Calculated properties

| formula | symmetry | method | remark | result |
|---|---|---|---|---|
| orthorhombic sodium lanthanum titanate (NaLaTi$_2$O$_6$) | Pmn2$_1$, #31 | r2SCAN + spin-orbit coupling | - | magnitude of the valence-band spin splitting 0.00 meV; spin-orbit-induced spin splitting in the conduction band 9 meV; spin-splitting strength α in the conduction band 0.19 eV Å |
| hexagonal AuInPr | P$\bar{6}$2m, #189 | r2SCAN meta-GGA | metallic, and in good metals electrons carry most of the heat | carrier thermal conductivity at 300 K according to the Wiedemann–Franz law 15 W/m·K; B/G ratio 2.77; longitudinal sound velocity 3.48 km s⁻¹; shear-wave speed c$_s$ 1.72 km s⁻¹; average sound velocity 1.93 km s⁻¹; Debye temperature (Θ$_D$) 197 K; minimum phonon thermal conductivity 0.45 W/m·K |
| VS2 | P63mc | r2SCAN+rVV10 | - | ħω_p 0.43 eV; RMS Fermi velocity 1.49 ×10⁵ m/s; interconnect figure of merit ρλ 587 ×10⁻¹⁶ Ω m²; smallest principal plasma frequency 0.10 eV; maximum plasma frequency 0.52 eV; figure of merit ρλ along the optimal transport axis 401 ×10⁻¹⁶ Ω m² |
| monoclinic N$_4$Na$_2$NpTh | P2/m, #10 | r2SCAN meta-GGA | - | mean atomic volume 16 A^3/atom |
| monoclinic Ag$_2$CuF$_6$ | P2$_1$/c, #14 | r2SCAN meta-GGA | - | net spin moment 0.0 Bohr magnetons per atom |
| Ce1 I6 Rb2 | P2₁/c, No. 14 | r2SCAN+rVV10 | - | mean atomic volume 45 A^3/atom |
| orthorhombic BaCrSe$_3$ | C222$_1$, #20 | r2SCAN+rVV10 | - | mean atoms-in-molecules (AIM) charge on Ba 1.50 e; mean atoms-in-molecules (AIM) charge on Cr 1.21 e; mean atoms-in-molecules (AIM) charge on Se -0.90 e |
| CaYPt4In2 | P-6m2 | r2SCAN meta-GGA | - | N_3d(E$_F$) of Ca in states/(eV·Ca atom) 0.24; N_4d(E$_F$) of Y in states/(eV·Y atom) 0.43; N_5d(E$_F$) of Pt in states/(eV·Pt atom) 0.18; N_5s(E$_F$) of In in states/(eV·In atom) 0.066; N_5p(E$_F$) of In in states/(eV·In atom) 0.45 |
| tetragonal Fe$_2$IrV | P4/mmm, #123 | r2SCAN meta-GGA | - | ħω_p (intraband, unscreened) 4.90 eV; smallest principal Drude plasma energy ħω_p 4.84 eV; energy of the lowest-lying plasmon 21.10 eV; solar absorptance α$_s$ (opaque) 37 %; visible transmittance T$_{vis}$ at a film thickness of 10 nm 9 %; energy width ΔE of the hyperbolic window 0.00 eV |
| monoclinic AlCa$_2$O$_5$V | Cm, #8 | r2SCAN+U | - | C11 257 GPa; C12 83.5 GPa; C13 107 GPa; C22 233 GPa; C23 88.8 GPa; C33 251 GPa |
| tetragonal InSeSn | I4/mmm, #139 | r2SCAN+rVV10 | - | ε″ (interband, 0.5 eV) 25; ε″ (interband, 0.75 eV) 23; ε″ (interband, 1 eV) 29; ε″ (interband, 1.25 eV) 26; ε″ (interband, 1.5 eV) 19; ε″ (interband, 2 eV) 23 |
| orthorhombic NiSr$_2$Zn$_3$ | Pmm2, #25 | r2SCAN meta-GGA | - | C11 50.8 GPa; C12 30.4 GPa; C13 29.7 GPa; C22 78.7 GPa; C23 43.5 GPa; C33 75.8 GPa |
| monoclinic IrO$_6$Sr$_2$Y | P2$_1$/c, #14 | r2SCAN meta-GGA | - | resistivity × MFP, worst axis 50.3 ×10⁻¹⁶ Ω m²; charge-current spin polarization P$_j$ -100 % |
| tetragonal MgNbPd$_2$ | P4/mmm, #123 | r2SCAN meta-GGA | - | G-modulus 68.5 GPa; Young's modulus E 177 GPa; Poisson ratio 0.30; density 8.66 g/cm3; bulk modulus under hydrostatic loading 144 GPa; universal anisotropic index 0.70 |
| rhombohedral H$_4$La$_2$Po | R$\bar{3}$m, #166 | r2SCAN shifted to the HSE06 gap | - | calculated optical absorption onset relative to E$_g$ 0.31 eV; photon energy hν at the 10 per micron onset of direct absorption 2.53 eV; direct contribution to the absorption coefficient at 589 nm 0.00 per μm; maximum theoretical PV efficiency for a 0.5-micrometer-thick absorber (direct absorption only) 11.7 % |
| trigonal Br$_8$FrIn$_3$ | P$\bar{3}$m1, #164 | r2SCAN+rVV10 | - | n-type DOS effective mass 0.50 m_e; N$_C$ (300 K) 8.9e+18 per cm³; E$_{CB2}$ − E$_{CB1}$ 1.28 eV; effective mass (holes) 3.7 m_e; density of states effective mass of holes 4.9 m_e; hole effective density of states (Nv) at 300 K 2.7e+20 per cm³ |